Computed values

| compound | symmetry | theory | ΔH_f [eV/atom] |
|---|---|---|---|
| InNi2 | No. 63 | r2SCAN meta-GGA | -0.04 |
| Cd3Zn2S3Te2 | I-4m2 | PBEsol+D3 | -0.49 |